When Sc3SbSe2 (P-3m1) is calculated with r²SCAN, the crystal density is 5.22 g/cm³, the signed distance to the hull of all other phases (positive above) is 40 meV/atom, the cohesive energy is 4.84 eV per atom and the N(EF) is 0.52 per eV per atom.